formula  symmetry  case  method  result
Ag2AlGaO4  P2/m  -  revM11  calculated minimum vertical band gap 8.364 eV
germanium disulfide  I-42d, no. 122  (100) biaxial strain, ε = -1%  LDA  calculated minimum vertical band gap 2.503 eV
In₄Al₃P₄As₃  R3m, no. 160  pressurized to 1 GPa  HSE  calculated minimum vertical band gap 1.649 eV
HfZrSi₂C₄  P3m1, no. 156  (0001) biaxial strain, ε = +1.5%  ωB97X  calculated minimum vertical band gap 6.098 eV; median photon energy hν for optical transitions 10.33 eV
Ti₂RuNiSb₂  I-42d, no. 122  -  HSE12s  calculated minimum vertical band gap 0.768 eV
Hf₂PtSe₆  R-3, no. 148  -  HSE06+D3(BJ)  calculated minimum vertical band gap 1.703 eV
HgZn₃Se₃Te  R3m, no. 160  -  PBE0  calculated minimum vertical band gap 1.741 eV
C₈H₈I₄  P2₁/c, no. 14  +2% uniaxial strain parallel to [010]  HSE06+D3(BJ)  calculated minimum vertical band gap 3.583 eV; hole eff. mass (directional harmonic avg.) 1.257 m0